Calculated properties

1. BiSbTe₃, two-dimensional crystal, 2L, θ = 180°, Te aligned over a deeper Te atom: PBE+D3(BJ) computed band gap 0.5 eV
2. rhombohedral K₂TaNbO₆ (#160): HSE06@PBE computed band gap 4.1 eV; vs experiment: KTa0.5Nb0.5O3 (alloy): band gap 3.6 eV
3. Ca2SrMgSi2 (Pmc21), 1 + 1 superlattice: DFT (LDA) (remark: doubtful: it includes the strain energy of another functional's geometry) E_f -0.4 eV per atom
4. tetragonal NiPtFe₂ (#123), superlattice, 1/1 stacking: RPBE net magnetization 1.7 μB/atom
5. trigonal IrNi₂Cu₃ (#156): DFT-PBEsol electronic DOS in a window of about ±0.4 eV centered on the Fermi energy 1.025 states/eV per atom, spin polarization near EF -23.08 %, maximum atom-resolved spin moment 0.580 μB
6. orthorhombic FeMnB₂ (#26): optB88-vdW electronic DOS in a window of about ±0.4 eV centered on the Fermi energy 0.579 states/eV per atom, spin polarization near EF -42.01 %, maximum atom-resolved spin moment 1.742 μB
7. InS, two-dimensional crystal, two monolayers stacked with a 180° twist, sulfur above indium: DFT (LDA) computed band gap 1.2 eV
8. orthorhombic Ti₂Ta₂CN (#35), superlattice, 2/2 stacking: PET-OMat-S (machine-learned potential) bulk modulus B0 220 GPa
9. MoSSe, two-dimensional crystal, parallel-stacked bilayer, Se on top of Mo: PBE+D3(BJ) (remark: doubtful) electron affinity χ 5.0 eV
10. WTeO6 (R32), 2 + 2 superlattice: DFT-PBEsol E_f -1.5 eV per atom
11. Bi2SeTe2, sheet: HSEsol computed Eg (direct) 1.770 eV
12. ScBiSe2Te, sheet: PBE+D3(BJ) E_f -0.9 eV per atom